HSE06 gives PtSe2 (P63/mmc) (remark: doubtful: it includes the strain energy of another functional's geometry) an enthalpy of formation of 0.03 eV atom⁻¹. HSE06 gives Mg3HfTi2Pt6 (Cmmm, No. 65) (remark: doubtful: it includes the strain energy of another functional's geometry) an enthalpy of formation of -1.05 eV atom⁻¹. r2SCAN+SOC predicts that SrMg2Zn6 (Immm, No. 71) (remark: doubtful: it includes the strain energy of another functional's geometry) has an enthalpy of formation of -0.10 eV atom⁻¹. MACE-MPA-0 (machine-learned potential) gives Mg3Zn3Se2Te4 (P3m1, No. 156) an enthalpy of formation of -0.80 eV atom⁻¹. mBEEF predicts that C10H6Tl2F4N4 (C2/m) (remark: doubtful: it includes the strain energy of another functional's geometry) has an enthalpy of formation of -0.12 eV atom⁻¹. SevenNet-0 (machine-learned potential) predicts that BaSr2Ti3O9 (P-3m1, No. 164) has an enthalpy of formation of -3.16 eV atom⁻¹. LDA gives HfVSb (I4/mmm, No. 139) an enthalpy of formation of -0.38 eV atom⁻¹. HSE06 gives Mg4PdCu2 (R-3m, No. 166) an enthalpy of formation of -0.28 eV atom⁻¹. PBEsol predicts that iron(II) molybdate (Cmcm, No. 63) has an enthalpy of formation of -1.68 eV atom⁻¹. In the lab, FeMoO4 (phase not stated) shows a formation enthalpy of -1075 kJ/mol, or -1.8569 eV/atom (298 K). PET-MAD-S 1.6 (machine-learned potential) predicts that MgHg3Se4 (C2/m, No. 12) has an enthalpy of formation of -0.44 eV atom⁻¹. SG4 predicts that Cs2NaRhF6 (Fm-3m, No. 225) has an enthalpy of formation of -2.31 eV atom⁻¹. SevenNet-l3i5 (machine-learned potential) gives SrCd5Bi4 (P-3m1) an enthalpy of formation of -0.17 eV atom⁻¹.